## Sc/Nb co-substituted Pca2₁ ZrO2 (Sc on 3.12% of cation sites, Nb on 3.12% of cation sites), zero stress, one Zr30ScNbO64 special quasirandom structure (SQS)
r²SCAN+rVV10 results
mean Born effective charge of Sc: 4.09 e
mean Born effective charge of Zr: 5.38 e
mean Born effective charge of Nb: 6.28 e
mean Born effective charge of O: -2.69 e

## ZrO2 in the antipolar Pbca structure with a cation-site Ge doping level of 6.25%, epitaxial constraint: polar phase (111), biaxial strain -2%, orientation of lowest energy for this phase, 1 SQS, Zr30Ge2O64
DFT (LDA) results
remark: not checked against measurements
shortest edge of the pseudocubic cell: 4.947 Å
middle edge of the pseudocubic cell: 4.986 Å
longest edge of the pseudocubic cell: 5.166 Å